Calculated properties

TiWC (space group P3m1)
functional: DFT-r2SCAN
formation energy: -0.56 eV/atom

TiMoN (space group I41md)
functional: DFT-PBE
formation energy: -0.86 eV/atom